At the r2SCAN meta-GGA level, NaMgAl(SO4)3 [R3c, #161] shows a main component Vzz of the EFG tensor at Na of -1.03 ×10²¹ V/m², an asymmetry parameter η of the Na EFG tensor of 0.00, an absolute value of eQV_zz/h at the sodium nucleus of 2.58 MHz, a highest zero-field quadrupole resonance frequency of the Na nuclei of 1.29 MHz, a main component Vzz of the EFG tensor at Mg of 0.34 ×10²¹ V/m² and an asymmetry parameter η of the Mg EFG tensor of 0.00.
According to r2SCAN+rVV10, CeAgCl5 [C2/c, #15] has a main component Vzz of the EFG tensor at Ag of 3.96 ×10²¹ V/m², an asymmetry parameter η of the Ag EFG tensor of 0.91, a main component Vzz of the EFG tensor at Ce of 11.8 ×10²¹ V/m² and an asymmetry parameter η of the Ce EFG tensor of 0.19.
At the r2SCAN meta-GGA level, LiBa2CoH6 [P-3m1, #164] shows a main component Vzz of the EFG tensor at Li of -0.183 ×10²¹ V/m², an asymmetry parameter η of the Li EFG tensor of 0.01, an absolute value of eQV_zz/h at the lithium nucleus of 0.177 MHz, a highest zero-field quadrupole resonance frequency of the Li nuclei of 0.088 MHz, a main component Vzz of the EFG tensor at Ba of 6.87 ×10²¹ V/m² and an asymmetry parameter η of the Ba EFG tensor of 0.04.
According to r2SCAN meta-GGA, Zr2VNi9 [P4/mmm, #123] has a main component Vzz of the EFG tensor at Zr of 0.01 ×10²¹ V/m², a main component Vzz of the EFG tensor at V of -1.74 ×10²¹ V/m², an asymmetry parameter η of the V EFG tensor of 0.00, an absolute value of eQV_zz/h at the vanadium nucleus of 2.19 MHz and a highest zero-field quadrupole resonance frequency of the V nuclei of 0.468 MHz.
At the r2SCAN+rVV10 level, Pt2Te3 [R-3c, #167] shows a main component Vzz of the EFG tensor at Te of -24.8 ×10²¹ V/m² and an asymmetry parameter η of the Te EFG tensor of 0.02.
According to r2SCAN meta-GGA, SrZrGe2O7 [C2, #5] has a main component Vzz of the EFG tensor at Sr of 11.5 ×10²¹ V/m², an asymmetry parameter η of the Sr EFG tensor of 0.81, an absolute value of eQV_zz/h at the strontium nucleus of 85.0 MHz, a highest zero-field quadrupole resonance frequency of the Sr nuclei of 13.4 MHz, a main component Vzz of the EFG tensor at Zr of -6.94 ×10²¹ V/m² and an asymmetry parameter η of the Zr EFG tensor of 0.25.
According to r2SCAN meta-GGA, Ag6ClF5 [C2/m, #12] has a main component Vzz of the EFG tensor at Cl of -1.45 ×10²¹ V/m², an asymmetry parameter η of the Cl EFG tensor of 0.26, an absolute value of eQV_zz/h at the chlorine nucleus of 2.86 MHz and a highest zero-field quadrupole resonance frequency of the Cl nuclei of 1.45 MHz.
At the r2SCAN meta-GGA level, CrRu6Ga5 [Cmmm, #65] shows a main component Vzz of the EFG tensor at Cr of 0.47 ×10²¹ V/m², an asymmetry parameter η of the Cr EFG tensor of 0.73, an absolute value of eQV_zz/h at the chromium nucleus of 1.69 MHz and a highest zero-field quadrupole resonance frequency of the Cr nuclei of 0.915 MHz.